DFT results

Si [Fd-3m], ordered alloy with Te on 1 of 16 Si sites, neutral Si15Te cell of symmetry R3m, in shear on (111) along [11-2], other stresses relaxed by r²SCAN (remark: the cell distorts with no load, and only one orientation of that was followed; a metastable form, as the cell has a lower one with no load) => strain perpendicular to the slip plane at a shear strain of 1.4% 0.0 %, strain perpendicular to the slip plane at a shear strain of 3.5% 0.0 %, strain perpendicular to the slip plane at a shear strain of 7% 0.0 %, strain perpendicular to the slip plane at a shear strain of 8.8% 0.1 %, strain perpendicular to the slip plane at a shear strain of 9.6% 0.1 %, strain perpendicular to the slip plane at a shear strain of 10.1% 0.0 %